First-principles data

Crystal  Space group  Theory  Shear modulus [GPa]  Young's modulus (Y) [GPa]  Poisson coefficient  Density [g/cm3]  Bulk modulus (K) [GPa]  Universal anisotropy factor AU
Ti5Ru4Ga  P4/mmm  r²SCAN  99.1  255  0.29  8.11  200  0.16